HSE06 gives Ta3Nb3Ga2N2 (Cm) a density of states within about 0.4 eV of the Fermi level of 0.346 states/eV per atom and an energy of mixing from Ta3GaN and Nb3GaN in the Cmcm structure of -6.116 meV/atom.
HSE03+SOC gives NbLa2MgO6 (R-3) a density of states within about 0.4 eV of the Fermi level of 0.260 states/eV per atom.
r²SCAN+rVV10 gives a neutral Ta antisite on the W site in WTaS4 (R3m) (cell size N_atoms = 24) a density of states within about 0.4 eV of the Fermi level of 0.430 states/eV per atom.
PBEsol gives a neutral Ge antisite on the Zn site (5-fold site) in SnZn3Sr2Ge4 (P-4m2) (cell size N_atoms = 30) a density of states within about 0.4 eV of the Fermi level of 0.287 states/eV per atom.
r2SCAN predicts that Sn6Ge5Si (P3m1) has a density of states within about 0.4 eV of the Fermi level of 0.155 states/eV per atom.
PBEsol gives a neutral Co vacancy in YMnCo4 (F-43m) (24-atom cell) a density of states within about 0.4 eV of the Fermi level of 1.064 states/eV per atom, a spin polarisation near the Fermi level of -55.45 % and a largest spin moment on one atom of 3.685 μB.
SOGGA predicts that Zn5Cu4 (I4/mmm) has a density of states within about 0.4 eV of the Fermi level of 0.240 states/eV per atom.
HSE06 predicts that La2PtSe (R-3m) has a density of states within about 0.4 eV of the Fermi level of 0.567 states/eV per atom.
HSE06 predicts that a neutral Ni antisite on the Si site in Ni2BeSi (P4/mmm) (cell size N_atoms = 32) has a density of states within about 0.4 eV of the Fermi level of 0.335 states/eV per atom.
r2SCAN gives a substitutional Nb impurity at the Sc site in ScTe (P63/mmc) (substitution level 1/16) a density of states within about 0.4 eV of the Fermi level of 0.680 states/eV per atom.
r2SCAN gives a substitutional Te impurity at the Co site in delafossite CoPtO2 (substitution level 1/7) a density of states within about 0.4 eV of the Fermi level of 0.417 states/eV per atom.
GAM gives a substitutional vanadium impurity at the Ta site in GaMn2Ta (P4/mmm) (substitution level 1/8) (remark: doubtful) a density of states within about 0.4 eV of the Fermi level of 0.801 states/eV per atom, a spin polarisation near the Fermi level of 8.16 %, a net spin moment of the cell of 31.06 μB and a largest spin moment on one atom of 2.631 μB.